Simulation summary

tetragonal TaHfAlO6 in P4_2nm | r2SCAN meta-GGA | harmonic mean of the directional hole effective masses 1.966 mₑ
tetragonal NaK2PO4 in I-4 | r2SCAN meta-GGA (remark: doubtful) | harmonic mean of the directional hole effective masses 8.100 mₑ
triclinic ordered BaSrTiSe2.5S1.5 in P1 | DFT-LDA (remark: doubtful) | harmonic mean of the directional hole effective masses 1.242 mₑ
orthorhombic In2CaO4 in Cmcm | GGA-PBEsol (remark: doubtful) | harmonic mean of the directional hole effective masses 1.317 mₑ
tetragonal Mg5SrN2Sb2 in I4/mmm | HSE06 hybrid DFT | harmonic mean of the directional hole effective masses 0.164 mₑ
AuAlSe2 in P-4m2 | TASK | harmonic mean of the directional hole effective masses 0.330 mₑ
monoclinic InCdAgS3 in Cm | r2SCAN meta-GGA (remark: doubtful) | harmonic mean of the directional hole effective masses 0.981 mₑ
trigonal AsSeBr in P3m1 | rev-vdW-DF2 | harmonic mean of the directional hole effective masses 0.670 mₑ | Voigt–Reuss–Hill shear modulus 17.11 GPa | aggregate Young's modulus Y (VRH) 42.97 GPa | single-crystal elastic constant C11 80.47 GPa | single-crystal elastic constant C12 23.44 GPa
monoclinic Zn2Cd2Mg2Te5Se in C2 | r2SCAN meta-GGA | harmonic mean of the directional hole effective masses 0.325 mₑ | highest zone-center phonon frequency of the computed cell 281.9 cm-1 | ΔH_mix relative to MgCdZnSe3 (Imm2) and MgCdZnTe3 (Imm2) 4.204 meV per atom
Li2MgBr2Cl2 in Cmmm | HSE06 hybrid DFT (remark: doubtful) | harmonic mean of the directional hole effective masses 1.099 mₑ
rhombohedral NaPSe2 in R-3m | GGA-PBEsol (remark: doubtful) | harmonic mean of the directional hole effective masses 0.645 mₑ
HfSi3C4 in P-4m2 | r2SCAN meta-GGA (remark: doubtful) | harmonic mean of the directional hole effective masses 0.721 mₑ